DFT (PBE) gives orthorhombic SnSiO4 (Pmn2_1) a volume of 10.2 Å³ per atom. DFT (PBEsol) gives the (001) orthorhombic scandium indium nitride Sc2InN3 surface (Immm) (t_film = 19.2 Å) an electron affinity of 3.32 eV. HSE06@PBE predicts that neutral interstitial O in orthorhombic Cd2SnO4 (28-atom supercell) has a calculated widest gap near the Fermi level of 1.891 eV and a calculated gap between filled and empty levels of 1.891 eV. PET-OMat-S (machine-learned potential) predicts that NiH (Fm-3m) has a volume of 6.4 Å³ per atom. PBE+D3(BJ) gives monoclinic VNbAs2Br2 (Cm) a mean spacing of the layers of 6.305 Å. r2SCAN+rVV10 predicts that the (010) orthorhombic V-Co-Cu compound VCoCu surface (Imm2) (t_film = 14.0 Å) has a calculated band gap of 0.00 eV. DFT (PBEsol) gives O substituting for N in Zr4C3N (R-3m) (1 in 4) a substitution energy of -1.84 eV. DFT (PBE) gives Sn at the Al position in wurtzite AlP (P6_3mc) (dopant: Sn, 12.5%) a calculated widest gap near the Fermi level of 1.184 eV and a calculated gap between filled and empty levels of 0.000 eV. Experimentally, undoped AlP (adamantine, F-43m) has a band gap of 2.41 eV (300 K).